DFT results

r2SCAN run on Ba3Ti2O6 (No. 139), (101) surface, thickness t = 7.8 Å finished: near-Fermi-level density of states (DOS, window half-width ≈ 0.2 eV) = 0.716 states/eV per atom
r2SCAN run on Fe2CoPtNi2 (P4mm), (110) surface, 7.3 Å film finished: near-Fermi-level density of states (DOS, window half-width ≈ 0.2 eV) = 0.913 states/eV per atom, DOS spin polarization near EF = -59.27 %, highest spin moment of any atom = 3.208 μB